Computed values

Compound; System; Method; Remark; p-type Schottky barrier height (Fermi level to oxide VBM) [eV]
TaN(001)/a-SiO2/TaN(001) sandwich structure with 4.0 additional oxygen atoms per square nanometre; heterointerface 1; HSE06; "one small model of the interface; this method failed its lab check on electron barriers"; 4.13